Simulation summary

rev-vdW-DF2 predicts that the band of the rock of CH3 bonded to N (mixed with the antisymmetric deformation of CH3 bonded to N; the highest in wavenumber of 3 such; 3 modes per cell) at the reacting site after the step Mg-O-H* + Hf(NMe2)4 → Mg-O-Hf(NMe2)3* + HNMe2 (earlier: MgCp2 binds at O-H and loses Cp as CpH, then H2O replaces the grafted group's Cp with OH, releasing CpH) on α-cristobalite SiO2(101) with 4.9 single silanols per nm² (1.6 nm² cell) (remark: such values missed their lab check in r2SCAN+rVV10; the product may have lower forms) has a harmonic wavenumber (intensity-weighted mean) of 1236 cm-1.